## Ti-Cu-Au compound Ti4CuAu3 in P4/nmm
DFT-r2SCAN results
density: 10.86 g/cm³
E_hull (compound itself excluded from the hull): 12 meV per atom
cohesive energy Ec: 4.50 eV per atom
total DOS at the Fermi energy: 0.50 per eV per atom

## CuAlO2 in I-4m2
DFT-r2SCAN results
ΔEf: -2.13 eV per atom

## magnesium aluminum vanadium oxide (MgAl2V3O8) in R-3m
DFT-r2SCAN results
density: 4.29 g/cm³
E_hull (compound itself excluded from the hull): 18 meV per atom
cohesive energy Ec: 6.16 eV per atom

## cesium scandium thorium telluride (CsSc2ThTe2) in P-3m1
DFT-r2SCAN results
shear modulus of elasticity: 19 GPa
Young modulus: 49 GPa